Crystal	Space group	System	Method	Remark	Result
LiDyO2	Pnma	conduction electrons	r2SCAN + SOC	-	Seebeck coefficient at 900 K (doping 1e+18 per cm³) -716 μV/K; Seebeck coefficient at 900 K (doping 1e+19 per cm³) -518 μV/K; Seebeck coefficient at 900 K (doping 1e+20 per cm³) -323 μV/K; Seebeck coefficient at 900 K (doping 1e+21 per cm³) -148 μV/K
luzonite Cu3AsS4	-	holes in the valence band	HSE06 + SOC	-	Seebeck coefficient at 900 K (doping 1e+18 per cm³) 185 μV/K; Seebeck coefficient at 900 K (doping 1e+19 per cm³) 489 μV/K; Seebeck coefficient at 900 K (doping 1e+20 per cm³) 333 μV/K; Seebeck coefficient at 900 K (doping 1e+21 per cm³) 151 μV/K
Ba2SnS4	P21/c	holes in the valence band	HSE06 + SOC	-	Seebeck coefficient at 900 K (doping 1e+18 per cm³) 738 μV/K; Seebeck coefficient at 900 K (doping 1e+19 per cm³) 540 μV/K; Seebeck coefficient at 900 K (doping 1e+20 per cm³) 341 μV/K; Seebeck coefficient at 900 K (doping 1e+21 per cm³) 135 μV/K
Lu3NbO7	P-1	conduction electrons	HSE06 + SOC	-	Seebeck coefficient at 900 K (doping 1e+18 per cm³) -763 μV/K; Seebeck coefficient at 900 K (doping 1e+19 per cm³) -564 μV/K; Seebeck coefficient at 900 K (doping 1e+20 per cm³) -367 μV/K; Seebeck coefficient at 900 K (doping 1e+21 per cm³) -176 μV/K
α-CaZn2(PO4)2	-	conduction electrons	HSE06 + SOC	-	Seebeck coefficient at 900 K (doping 1e+18 per cm³) -552 μV/K; Seebeck coefficient at 900 K (doping 1e+19 per cm³) -356 μV/K; Seebeck coefficient at 900 K (doping 1e+20 per cm³) -171 μV/K
tetragonal Sr2CaWO6	-	holes in the valence band	HSE06 + SOC	-	Seebeck coefficient at 900 K (doping 1e+18 per cm³) 899 μV/K; Seebeck coefficient at 900 K (doping 1e+19 per cm³) 700 μV/K; Seebeck coefficient at 900 K (doping 1e+20 per cm³) 502 μV/K; Seebeck coefficient at 900 K (doping 1e+21 per cm³) 304 μV/K
wurtz-kesterite Ag2ZnSiS4	-	conduction electrons	r2SCAN + SOC	-	Seebeck coefficient at 900 K (doping 1e+18 per cm³) -451 μV/K; Seebeck coefficient at 900 K (doping 1e+19 per cm³) -258 μV/K; Seebeck coefficient at 900 K (doping 1e+20 per cm³) -98 μV/K
ZnGe(PO4)2	C2/m	holes in the valence band	r2SCAN + SOC	-	Seebeck coefficient at 900 K (doping 1e+18 per cm³) 720 μV/K; Seebeck coefficient at 900 K (doping 1e+19 per cm³) 522 μV/K; Seebeck coefficient at 900 K (doping 1e+20 per cm³) 326 μV/K; Seebeck coefficient at 900 K (doping 1e+21 per cm³) 147 μV/K
MgZnO2	P3m1	holes	r2SCAN + SOC	-	Seebeck coefficient at 900 K (doping 1e+18 per cm³) 886 μV/K; Seebeck coefficient at 900 K (doping 1e+19 per cm³) 688 μV/K; Seebeck coefficient at 900 K (doping 1e+20 per cm³) 490 μV/K; Seebeck coefficient at 900 K (doping 1e+21 per cm³) 295 μV/K
monoclinic RhBi2	-	conduction electrons	r2SCAN + SOC	The undoped crystal's own electrons and holes change the coefficient by 10 μV/K or more up to 10²⁰ per cm³ at 300 K, up to 10²⁰ at 600 K and up to 10²¹ at 900 K, and the second set's often at heavier doping and lower temperature too. Those values, of which some even have their sign reversed, hang on the overlap, and on giving electrons and holes the same relaxation time. HSE06 gives these bands no gap	Seebeck coefficient at 900 K (doping 1e+18 per cm³) -13 μV/K; Seebeck coefficient at 900 K (doping 1e+19 per cm³) -14 μV/K; Seebeck coefficient at 900 K (doping 1e+20 per cm³) -26 μV/K; Seebeck coefficient at 900 K (doping 1e+21 per cm³) -84 μV/K
Y2P4O13	C2221	holes	r2SCAN + SOC	-	Seebeck coefficient at 900 K (doping 1e+18 per cm³) 778 μV/K; Seebeck coefficient at 900 K (doping 1e+19 per cm³) 580 μV/K; Seebeck coefficient at 900 K (doping 1e+20 per cm³) 381 μV/K; Seebeck coefficient at 900 K (doping 1e+21 per cm³) 180 μV/K
D022 NbGa3	-	conduction electrons	r2SCAN + SOC	The undoped crystal's own electrons and holes change the coefficient by 10 μV/K or more up to 10²¹ per cm³ at 300 K, up to 10²¹ at 600 K and up to 10²¹ at 900 K, and the second set's often at heavier doping and lower temperature too. Those values, of which some even have their sign reversed, hang on the overlap, and on giving electrons and holes the same relaxation time. HSE06 gives these bands no gap	Seebeck coefficient at 900 K (doping 1e+18 per cm³) 7 μV/K; Seebeck coefficient at 900 K (doping 1e+19 per cm³) 6 μV/K; Seebeck coefficient at 900 K (doping 1e+20 per cm³) 4 μV/K; Seebeck coefficient at 900 K (doping 1e+21 per cm³) -18 μV/K
AgCuHgSiSe4	I-4	electrons	HSE06 + SOC	-	Seebeck coefficient at 900 K (doping 1e+18 per cm³) -362 μV/K; Seebeck coefficient at 900 K (doping 1e+19 per cm³) -196 μV/K; Seebeck coefficient at 900 K (doping 1e+20 per cm³) -106 μV/K
ordered Ba0.75Ca0.25O	Amm2	holes in the valence band	r2SCAN + SOC	-	Seebeck coefficient at 900 K (doping 1e+18 per cm³) 811 μV/K; Seebeck coefficient at 900 K (doping 1e+19 per cm³) 613 μV/K; Seebeck coefficient at 900 K (doping 1e+20 per cm³) 415 μV/K; Seebeck coefficient at 900 K (doping 1e+21 per cm³) 226 μV/K
SnO	Pca21	holes in the valence band	r2SCAN + SOC	-	Seebeck coefficient at 900 K (doping 1e+18 per cm³) 682 μV/K; Seebeck coefficient at 900 K (doping 1e+19 per cm³) 484 μV/K; Seebeck coefficient at 900 K (doping 1e+20 per cm³) 288 μV/K; Seebeck coefficient at 900 K (doping 1e+21 per cm³) 112 μV/K
Sr2P4O12·6H2O	P-1	holes in the valence band	HSE06 + SOC	The holes are so heavy that they may hop rather than move in bands, which the calculation assumes	Seebeck coefficient at 900 K (doping 1e+18 per cm³) 823 μV/K; Seebeck coefficient at 900 K (doping 1e+19 per cm³) 624 μV/K; Seebeck coefficient at 900 K (doping 1e+20 per cm³) 426 μV/K; Seebeck coefficient at 900 K (doping 1e+21 per cm³) 229 μV/K
rhombohedral SmOF	-	conduction electrons	HSE06	-	Seebeck coefficient at 900 K (doping 1e+18 per cm³) -743 μV/K; Seebeck coefficient at 900 K (doping 1e+19 per cm³) -544 μV/K; Seebeck coefficient at 900 K (doping 1e+20 per cm³) -346 μV/K; Seebeck coefficient at 900 K (doping 1e+21 per cm³) -149 μV/K
SrS2O7	P-1	conduction electrons	HSE06 + SOC	-	Seebeck coefficient at 900 K (doping 1e+18 per cm³) -576 μV/K; Seebeck coefficient at 900 K (doping 1e+19 per cm³) -379 μV/K; Seebeck coefficient at 900 K (doping 1e+20 per cm³) -191 μV/K
Cd2Sn2SbAs3	C2	holes	r2SCAN + SOC	The undoped crystal's own electrons and holes change the coefficient by 10 μV/K or more up to 10¹⁹ per cm³ at 300 K, up to 10¹⁹ at 600 K and up to 10²⁰ at 900 K, and the second set's often at heavier doping and lower temperature too. Those values, of which some even have their sign reversed, hang on the gap, and on giving electrons and holes the same relaxation time. r2SCAN usually makes a gap too narrow. HSE06 gives these bands a gap of 0.11 eV	Seebeck coefficient at 900 K (doping 1e+18 per cm³) -48 μV/K; Seebeck coefficient at 900 K (doping 1e+19 per cm³) 37 μV/K; Seebeck coefficient at 900 K (doping 1e+20 per cm³) 207 μV/K; Seebeck coefficient at 900 K (doping 1e+21 per cm³) 98 μV/K
La2CuSbS5	Ima2	holes in the valence band	r2SCAN + SOC	-	Seebeck coefficient at 900 K (doping 1e+18 per cm³) 796 μV/K; Seebeck coefficient at 900 K (doping 1e+19 per cm³) 599 μV/K; Seebeck coefficient at 900 K (doping 1e+20 per cm³) 400 μV/K; Seebeck coefficient at 900 K (doping 1e+21 per cm³) 201 μV/K
Li4Sr3Si2N6	C2/m	holes in the valence band	r2SCAN + SOC	-	Seebeck coefficient at 900 K (doping 1e+18 per cm³) 708 μV/K; Seebeck coefficient at 900 K (doping 1e+19 per cm³) 510 μV/K; Seebeck coefficient at 900 K (doping 1e+20 per cm³) 313 μV/K; Seebeck coefficient at 900 K (doping 1e+21 per cm³) 131 μV/K
LuBi3O6	R-3	holes in the valence band	r2SCAN + SOC	-	Seebeck coefficient at 900 K (doping 1e+18 per cm³) 778 μV/K; Seebeck coefficient at 900 K (doping 1e+19 per cm³) 580 μV/K; Seebeck coefficient at 900 K (doping 1e+20 per cm³) 382 μV/K; Seebeck coefficient at 900 K (doping 1e+21 per cm³) 186 μV/K
BaZnTe2O7	Ama2	conduction electrons	HSE06 + SOC	-	Seebeck coefficient at 900 K (doping 1e+18 per cm³) -685 μV/K; Seebeck coefficient at 900 K (doping 1e+19 per cm³) -486 μV/K; Seebeck coefficient at 900 K (doping 1e+20 per cm³) -287 μV/K; Seebeck coefficient at 900 K (doping 1e+21 per cm³) -87 μV/K
NaBrO2·3H2O	P-1	conduction electrons	r2SCAN + SOC	-	Seebeck coefficient at 900 K (doping 1e+18 per cm³) -753 μV/K; Seebeck coefficient at 900 K (doping 1e+19 per cm³) -555 μV/K; Seebeck coefficient at 900 K (doping 1e+20 per cm³) -357 μV/K; Seebeck coefficient at 900 K (doping 1e+21 per cm³) -163 μV/K